## tetragonal InTl2 (space group I4/mmm)
PBEsol results
volume: 27.5 Å³/atom

## rhombohedral MgCd2Zn2Te5 (space group R3m)
PBEsol results
volume: 31.5 Å³/atom

## rhombohedral AuSn2Sb (space group R-3m), biaxially strained by +3% in the (0001) plane
r2SCAN results
lowest optical phonon at the zone centre (negative if imaginary): 56.85 cm⁻¹

## orthorhombic Zn2CdTe3 (space group Cmc2_1)
PBEsol results
lowest optical phonon at the zone centre (negative if imaginary): 34.22 cm⁻¹

## orthorhombic Ga3AlSbP2N (space group Pmm2)
MACE-MPA-0 (machine-learned potential) results
volume: 19.4 Å³/atom

## BaSrPb (space group F-43m)
HSE06 results
formation energy: -0.62 eV/atom

## bcc V, -1.5% axial strain in the [111] direction
LDA results
resistivity times mean free path, ρλ (along c): 3.415 10⁻¹⁶ Ω m²

## tetragonal Sc3FeRh2 (space group P4/mmm)
PET-OMat-S (machine-learned potential) results
volume: 16.3 Å³/atom

## Ta2WVP4 (space group P-6m2)
RPA@r²SCAN results
formation energy: -0.81 eV/atom

## trigonal GeSiC (space group P-3m1)
r2SCAN results
density of states within about 0.2 eV of the Fermi level: 0.085 states/eV per atom

## tetragonal Y4MoAl3 (space group I4/mmm)
OFR2 results
density of states within about 0.2 eV of the Fermi level: 0.680 states/eV per atom

## tetragonal Ta4MnCo (space group I422)
HSE06 results
density of states within about 0.2 eV of the Fermi level: 0.640 states/eV per atom

## Al4S2Te3Se (space group P1)
HSE06 results
calculated band gap: 3.20 eV

## monoclinic InAl3N2P2 (space group Cm)
r2SCAN results
volume: 15.9 Å³/atom

## cubic MgYPt2 (space group Fm-3m)
PBEsol results
bulk modulus: 121 GPa

## orthorhombic SiTe2 (space group Ibam), +1.5% biaxial (001) strain at constant perpendicular cell length
vdW-DF-cx results
remark: without LO-TO splitting
highest zone-center phonon: 395 cm-1

## trigonal ordered HgSe0.5Te0.5 (space group P3m1)
MACE-MPA-0 (machine-learned potential) results
lowest optical phonon at the zone centre (negative if imaginary): 20.73 cm⁻¹

## MoNi (space group Pmma)
PET-OMAD-S (machine-learned potential) results
remark: without LO-TO splitting
highest zone-center phonon: 250 cm-1

## orthorhombic InVO4 (space group Cmcm), +1.6% axial strain in the [100] direction
HSE06 results
calculated smallest direct gap: 4.669 eV

## rutile SnO2, biaxially strained by +1% in the (100) plane
r2SCAN results
lattice constant c: 3.240 Å
density: 6.820 g/cm³
mean distance to the nearest neighbour: 2.062 Å
shortest distance from O to its first shell of neighbours: 2.062 Å
longest distance from O to its first shell of neighbours: 2.080 Å
strain normal to the (100) plane: -1.264 %
experimental value: unstrained SnO2 (rutile, P42/mnm): a = 4.74, c = 3.19 Å; unstrained SnO2 (tetragonal, P42/mnm): density = 6950 kg/m³ (293 K)

## rhombohedral InAl7As5Bi3 (space group R3m)
r2SCAN results
volume: 26.8 Å³/atom

## orthorhombic La2YNi2 (space group Cmmm)
MACE-MPA-0 (machine-learned potential) results
shear modulus (Hill average): 18.30 GPa
Young's modulus (Hill average): 48.95 GPa
Poisson's ratio (Hill average): 0.337
longitudinal speed of sound in a polycrystal: 3.411 km/s
transverse speed of sound in a polycrystal: 1.690 km/s
elastic Debye temperature: 192.9 K

## cubic YLaAgCu (space group F-43m)
LDA results
formation energy: -0.18 eV/atom

## tetragonal WGeSi (space group I4mm)
HSE06 results
elastic Debye temperature: 562.3 K

## NbAg (space group P4/nmm)
vdW-DF results
density of states within about 0.2 eV of the Fermi level: 0.748 states/eV per atom

## monoclinic In2GaAlSb3P (space group Cm)
WC results
remark: doubtful: it includes the strain energy of another functional's geometry
formation energy: -0.12 eV/atom

## orthorhombic Hf4Nb4InSn (space group Cmmm)
r²SCAN+rVV10 results
density of states within about 0.2 eV of the Fermi level: 0.790 states/eV per atom

## monoclinic Se2S (space group C2), biaxially strained by +2.4% in the (010) plane
r²SCAN+D3(BJ) results
energy relative to the unstrained cell: 5.450 meV/atom
mean in-plane stress, positive in tension: 1.401 GPa

## orthorhombic KTlS3 (space group Cmc2_1), shear strain of +1.12% between the [001] and [010] directions
PBEsol results
calculated band gap: 0.76 eV

## PbGe2Br6 (space group C2/m)
EV93 results
electron effective mass: 0.48 m_e

## hexagonal Ti2Al (space group P-62m)
PBEsol results
density of states within about 0.2 eV of the Fermi level: 0.711 states/eV per atom

## cubic Re6AlGe (space group Pm-3)
HSE06 results
density of states within about 0.2 eV of the Fermi level: 0.656 states/eV per atom
shear modulus (Hill average): 101.8 GPa
Young's modulus (Hill average): 276.5 GPa
elastic constant C11: 568.2 GPa
elastic constant C12: 205.0 GPa
elastic constant C44: 67.63 GPa